DFT results

When atomic Cl on tetragonal-phase WSi2(112), Si termination, precovered by 4.0 N(CH3)2 groups per nm² (supercell area of 1.24 nm²) is calculated with rev-vdW-DF2, the net Bader charge on the adsorbate is -0.74 e, the work function change on adsorption is 0.22 eV and the highest harmonic wavenumber of the adsorbate is 273 cm-1.
When cyclo[CCCH2CH2CHCHCH2CH2] adsorbed on Ir(100) is calculated with rev-vdW-DF2, the net Bader charge on the adsorbate is -0.45 e, the work function change on adsorption (one adsorbate per 1.19 nm²) is -1.10 eV and the highest harmonic wavenumber of the adsorbate is 3002 cm-1.